Simulation summary

| formula | space group | method | result |
|---|---|---|---|
| CsAgHfSe<sub>3</sub> | P2<sub>1</sub>/m, #11 | r2SCAN+rVV10 | average Cs Bader charge 0.80 e; average Ag Bader charge 0.19 e; average Hf Bader charge 2.10 e; average Se Bader charge -1.03 e |
| AuBi | Cmcm | r²SCAN | average Au Bader charge -0.58 e; average Bi Bader charge 0.58 e |
| Nb<sub>3</sub>ZnC<sub>2</sub> | P6<sub>3</sub>/mmc, #194 | r²SCAN | average Nb Bader charge 1.44 e; average Zn Bader charge -0.60 e; average C Bader charge -1.86 e |
| Ca<sub>2</sub>La<sub>4</sub>Bi<sub>3</sub>N<sub>2</sub> | I4/mmm, #139 | r2SCAN+rVV10 | average Ca Bader charge 1.43 e; average La Bader charge 1.52 e; average Bi Bader charge -1.78 e; average N Bader charge -1.81 e |
| Cu<sub>3</sub>AsSe<sub>2</sub>S<sub>2</sub> | C2, #5 | r²SCAN | average Cu Bader charge 0.51 e; average As Bader charge 0.76 e; average Se Bader charge -0.47 e; average S Bader charge -0.67 e |
| CuTa<sub>2</sub>(P<sub>2</sub>O<sub>7</sub>)<sub>3</sub> | P2<sub>1</sub>/c, #14 | r2SCAN+U | average Cu Bader charge 1.44 e; average Ta Bader charge 3.18 e; average P Bader charge 3.91 e; average O Bader charge -1.49 e |
| Cs<sub>2</sub>Yb<sub>2</sub>BiAs | P4mm, #99 | r2SCAN+rVV10 | average Cs Bader charge 0.65 e; average Yb Bader charge 1.26 e; average Bi Bader charge -1.87 e; average As Bader charge -1.97 e |
| CaFeRuB2 | I-4m2 | r²SCAN | average Ca Bader charge 1.44 e; average Fe Bader charge 0.28 e; average Ru Bader charge -0.52 e; average B Bader charge -0.61 e |
| CaNi<sub>2</sub>Zn<sub>2</sub> | I4/mmm, #139 | r²SCAN | average Ca Bader charge 1.40 e; average Ni Bader charge -0.54 e; average Zn Bader charge -0.15 e |
| Rb<sub>2</sub>BaPu<sub>3</sub>O<sub>12</sub> | P-1, #2 | r2SCAN+U | average Rb Bader charge 0.91 e; average Ba Bader charge 1.66 e; average Pu Bader charge 2.76 e; average O Bader charge -0.98 e |
| LaYAg<sub>2</sub>Bi<sub>4</sub> | P4mm, #99 | r2SCAN+rVV10 | average La Bader charge 1.45 e; average Y Bader charge 1.66 e; average Ag Bader charge -0.26 e; average Bi Bader charge -0.65 e |
| Au2AsP2 | C2/m | r²SCAN | average Au Bader charge -0.08 e; average As Bader charge 0.20 e; average P Bader charge -0.01 e |
| TiRh<sub>5</sub>As | P4/mmm, #123 | r²SCAN | average Ti Bader charge 1.59 e; average Rh Bader charge -0.33 e; average As Bader charge 0.07 e |
| VCo<sub>2</sub>Pd | R-3m, #166 | r²SCAN | average V Bader charge 1.13 e; average Co Bader charge -0.26 e; average Pd Bader charge -0.61 e |
| Sr2Pt3InGe4 | P-4m2 | r²SCAN | average Sr Bader charge 1.41 e; average Pt Bader charge -1.16 e; average In Bader charge 0.40 e; average Ge Bader charge 0.07 e |
| Tl<sub>3</sub>MnV<sub>2</sub>F<sub>9</sub> | P-3m1, #164 | r2SCAN+U | average Tl Bader charge 0.88 e; average Mn Bader charge 1.65 e; average V Bader charge 1.63 e; average F Bader charge -0.84 e |
| Cu<sub>6</sub>TiGeSe<sub>8</sub> | F-43m, #216 | r²SCAN | average Cu Bader charge 0.47 e; average Ti Bader charge 1.66 e; average Ge Bader charge 0.94 e; average Se Bader charge -0.68 e |
| Ra2PbSe3 | Immm | r2SCAN+rVV10 | average Ra Bader charge 1.46 e; average Pb Bader charge 0.95 e; average Se Bader charge -1.29 e |
| FeVO4 | P-1 | r2SCAN+U+rVV10 | average Fe Bader charge 2.00 e; average V Bader charge 2.30 e; average O Bader charge -1.08 e |
| TaNb<sub>14</sub>Ga | P4/mmm, #123 | r²SCAN | average Ta Bader charge -0.12 e; average Nb Bader charge 0.07 e; average Ga Bader charge -0.88 e |
| BaPt<sub>2</sub>GaGe | P4/nmm, #129 | r²SCAN | average Ba Bader charge 1.31 e; average Pt Bader charge -1.04 e; average Ga Bader charge 0.48 e; average Ge Bader charge 0.30 e |
| Mg<sub>9</sub>InSn<sub>2</sub> | P4/mmm, #123 | r²SCAN | average Mg Bader charge 1.18 e; average In Bader charge -3.52 e; average Sn Bader charge -3.55 e |
| In(SeO<sub>3</sub>)F | P2<sub>1</sub>/m, #11 | r²SCAN | average In Bader charge 2.15 e; average Se Bader charge 2.11 e; average O Bader charge -1.16 e; average F Bader charge -0.78 e |
| Nd<sub>5</sub>Si<sub>3</sub>C | P6<sub>3</sub>/mcm, #193 | r²SCAN | average Nd Bader charge 1.47 e; average Si Bader charge -1.80 e; average C Bader charge -1.92 e |